DFT results

HSE06@PBE gives Cd2HgS4Zn in No. 156 (-2% uniaxial strain along [11-20]) a theoretical electronic band gap of 1.57 eV.
PBE+U gives CuF6MnRb2 in No. 225 a highest spin moment of any atom of 4.530 Bohr magnetons.
PET-MAD-S 1.6 (machine-learned potential) gives C4NbSi3 in No. 156 a bulk modulus K of 207 GPa.
HSE06@PBE gives AlHO2 in No. 205 (+2.4% uniaxial strain along [001], other dimensions held) a theoretical electronic band gap of 7.06 eV.
SevenNet-l3i5 (machine-learned potential) predicts that CuInSn in No. 8 (remark: doubtful; without LO-TO splitting) has a maximum zone-center phonon frequency (no LO-TO splitting) of 162 cm-1.
PET-MAD-S 1.6 (machine-learned potential) predicts that CGe3 in No. 115 has a formation energy of 0.52 eV per atom.
PBE0@PBE gives Al2KNaTe4 in No. 97 a theoretical electronic band gap of 2.85 eV.
MACE-MPA-0 (machine-learned potential) predicts that O6Pb2TiZr in No. 38 (remark: doubtful: it relaxed to a cell whose proportions differ from the given one's by over 8%) has a lowest ω_opt(Γ) (< 0 if imaginary) of 36.82 cm-1.
LAK predicts that K3O8Ta in No. 121 (remark: doubtful: it includes the strain energy of another functional's geometry) has a formation energy of -1.67 eV per atom.
DFT-PBE gives Ge5Pb3 in No. 8 a bulk modulus K of 40 GPa.
DFT (r2SCAN) predicts that a 2D form of diantimony tritelluride (+2% biaxial strain in its plane) has an electron affinity of 4.56 eV.
DFT-PBEsol gives AlGa2Sb3 in I-4m2 a mass density of 5.101 g/cm³, a mean nearest-neighbour distance of 2.653 Å, a lattice constant a of 4.341 Å, a unit-cell parameter c of 18.37 Å and a ⟨d⟩ from the Sb site to its 4 NNs of 2.656 Å.